With optB88-vdW//rev-vdW-DF2, we obtain for Mo(C₆H₆)₂(ads) → Mo(C₆H₆)(ads) + C₆H₆(ads) on O-covered Mo(110), initial O coverage 4.6 atoms nm⁻² (1.75 nm² cell) (remark: the same calculation in rev-vdW-DF2 missed its lab check on clean surfaces' barriers; the path may rise further; any barrier to entering the layer is left out; only an estimate, as no saddle converged) an energy of the transition state relative to the gas-phase reactant of -0.97 eV. Calculations on Rh(acac)(CO)₂* → Rh(CH₃C(O)CHC(CH₂)O)(CO)₂* + H* on Rh(211) with an O precoverage of 7.9 per nm² (1.78 nm² cell, acac: acetylacetonate) with RPBE//rev-vdW-DF2 (remark: the layer rearranges into a higher form than its reference, and a lower one may exist) yield an energy of the transition state relative to the gas-phase reactant of 2.04 eV. Calculations on the elementary step HCOOH* → HCOO* + H* on EtCp-covered Ir(111) (1.9 EtCp nm⁻²) (1.61 nm² cell) with rev-vdW-DF2 (remark: this method missed its lab check on clean surfaces' barriers; any barrier to entering the layer is left out) yield an energy of the transition state relative to the gas-phase reactant of -0.44 eV. With optB88-vdW//rev-vdW-DF2, we obtain for the reaction RuCp2* → Ru(Cp)* + (Cp)* on Ru(10-15) precovered with 8.9 O per nm² (1.69 nm² cell) (remark: the same calculation in rev-vdW-DF2 missed its lab check on clean surfaces' barriers; the layer has a lower arrangement that the search missed; the layer rearranges into a higher form than its reference, and a lower one may exist; the search may have missed a lower arrangement of the layer) an energy of the transition state relative to the gas-phase reactant of -1.79 eV and an energy of the transition state less that on the clean surface, both relative to the gas of 1.29 eV.